Simulation summary

With DFT (r2SCAN), we obtain for PbZrV2O8 (P-3m1) a DOS effective mass m_d* of the conduction band of 3.9 m₀, a N_c at room temperature of 1.9e+20 cm^-3, an energy of the next conduction band above the lowest one of 0.00 eV, a valence-band hole effective mass of 1.9 m₀, a DOS effective mass m*_DOS (holes) of 5.5 m₀ and a valence band effective density of states N_v at room temperature of 3.2e+20 cm^-3.
Calculations on MoPt12Zn3 (No. 123) with DFT (r2SCAN) yield a Mo 4d electron count per atom (filled states) of 5.1, a DOS-weighted average of E − E_F over occupied Mo 4d states of -3.59 eV, a Pt 5d electron count per atom (filled states) of 9.0, a DOS-weighted average of E − E_F over occupied Pt 5d states of -3.53 eV, a Zn 3d electron count per atom (filled states) of 10 and a DOS-weighted average of E − E_F over occupied Zn 3d states of -7.10 eV.
With r²SCAN+rVV10, we obtain for (NH4)4(CO3)(HCO3)2·H2O (Fmm2) an electron effective mass along the b axis of 0.62 m₀, a m_e*[001] of 0.63 m₀ and an electron effective mass along the a axis of 0.70 m₀.
With r²SCAN+rVV10, we obtain for La4AsPTe2 (No. 10) an average Bader charge of La of 1.59 e, an average Bader charge of As of -1.80 e, an average Bader charge of P of -1.88 e and an average Bader charge of Te of -1.35 e.
With DFT (r2SCAN), we obtain for ErFe2Si2 (No. 139) a mean atomic spin moment of iron including its induced spin density of 2.49 Bohr magnetons.
With DFT (r2SCAN), we obtain for K3LiIrO4 (No. 15) a critical temperature for antiferromagnetic order of 14 K, a MFA critical temperature T_c of 22 K, a θ_CW of -15 K, a width of the magnon spectrum of 4.0 meV, a spin-wave velocity along the fastest direction of 2.5 km/s and a smallest spin wave velocity of 0.96 km/s.
Calculations on Hf2SbSe2 (No. 166) with r²SCAN+rVV10 yield a computed band gap in the presence of spin-orbit coupling of 0.00 eV.
Calculations on La8Co2N (No. 12) with DFT (r2SCAN) yield a lanthanum 5d density of states at the Fermi energy per eV per lanthanum atom of 0.80, a lanthanum 4f density of states at the Fermi energy per eV per lanthanum atom of 0.085, a cobalt 3d density of states at the Fermi energy per eV per cobalt atom of 0.50 and a nitrogen 2p density of states at the Fermi energy per eV per nitrogen atom of 0.10.
With r²SCAN+U+rVV10, we obtain for K3Ag2FeCl9 (C2/m) an enthalpy of formation of -1.39 eV per atom.
With r²SCAN+SOC, we obtain for CdBeSe2 (No. 8) a spin splitting ΔE_VB of 5 meV, a valence-band spin-splitting strength α_v of 0.32 eV Å and a magnitude of the conduction-band spin splitting of 0.00 meV.
With r²SCAN+U+rVV10, we obtain for Ra2CuCl6 (No. 14) a V_zz(Ra) of 8.82 ×10²¹ V/m², an electric field gradient asymmetry η at the radium nucleus of 0.95, a V_zz(Cu) of -15.4 ×10²¹ V/m², an electric field gradient asymmetry η at the copper nucleus of 0.09, a magnitude of e²qQ/h at the Cu site of 81.9 MHz and a highest Cu NQR frequency of 41.0 MHz.
With DFT (r2SCAN), we obtain for Sc2AuGa (No. 123) a volume per atom of 19.1 A^3/atom.
Calculations on orthorhombic PdSe2 with hybrid DFT (HSE06) yield a computed electronic band gap of 0.56 eV. When it is measured, the band gap is 0.4 eV (distorted pyrite-type orthorhombic).
With DFT (r2SCAN), we obtain for Sc2IrPd (No. 225) a Fermi-level density of states g(E_F) in the presence of SOC of 0.51 per eV per atom.
Calculations on Ac(CN2)I (No. 11) with DFT (r2SCAN) yield an energy above the convex hull of 1 meV per atom, an E_coh per atom of 5.57 eV per atom, a density of 6.47 g/cm^3 and an E_form (SOC) of -1.165 eV per atom.
With r²SCAN+rVV10, we obtain for La6Sb2Se3S (No. 12) a V_zz(Sb) of 0.83 ×10²¹ V/m², an electric field gradient asymmetry η at the antimony nucleus of 0.40, a magnitude of e²qQ/h at the Sb site of 10.9 MHz, a highest Sb NQR frequency of 3.19 MHz, a V_zz(S) of -1.32 ×10²¹ V/m² and an electric field gradient asymmetry η at the sulfur nucleus of 0.11.
Calculations on ZrVSb (No. 139) with DFT (r2SCAN) yield a relative change in magnetic moment per unit volumetric strain, (dM/M)/(dV/V) of 2.89 and a bulk modulus of elasticity of 115 GPa.
Calculations on YMgCu2Ga2 (No. 164) with DFT (r2SCAN) yield an Y 4d electron count per atom (filled states) of 2.1, a DOS-weighted average of E − E_F over occupied Y 4d states of -2.10 eV, a Cu 3d electron count per atom (filled states) of 9.7, a DOS-weighted average of E − E_F over occupied Cu 3d states of -3.33 eV, a Ga 4s electron count per atom (filled states) of 1.4 and a DOS-weighted average of E − E_F over occupied Ga 4s states of -6.61 eV.
Calculations on Ba2Ag6In (No. 164) with DFT (r2SCAN) yield a V_zz(In) of 5.27 ×10²¹ V/m², an electric field gradient asymmetry η at the indium nucleus of 0.00, a magnitude of e²qQ/h at the In site of 98.3 MHz and a highest In NQR frequency of 16.4 MHz.
With r²SCAN+rVV10, we obtain for C18H20N4NiO6 (No. 2) a volume per atom of 8.8 A^3/atom.
With hybrid DFT (HSE06), we obtain for BaLaCrO4 (No. 107) a computed electronic band gap of 3.82 eV.
Calculations on Ba3Pd2Ga4 (No. 187) with DFT (r2SCAN) yield an average Bader charge of Ba of 1.24 e, an average Bader charge of Pd of -0.88 e and an average Bader charge of Ga of -0.49 e.
Calculations on Ac2Ir5B4 (No. 69) with DFT (r2SCAN) yield a bare plasma frequency ω_pl of 2.79 eV, a Fermi velocity v_F (rms) of 4.49 ×10⁵ m/s, a ρλ of 30.4 ×10⁻¹⁶ Ω m², a plasma frequency along the direction where it is lowest of 1.62 eV, a largest principal value of ω_p of 4.07 eV and a ρλ product along the best axis of 15.4 ×10⁻¹⁶ Ω m².
Calculations on SrCaY2Se4 (P2/m) with r²SCAN+rVV10 yield an average volume of strontium atoms by Bader partitioning of 18.3 Å³, an average volume of calcium atoms by Bader partitioning of 14.1 Å³, an average volume of yttrium atoms by Bader partitioning of 16.3 Å³ and an average volume of selenium atoms by Bader partitioning of 34.7 Å³.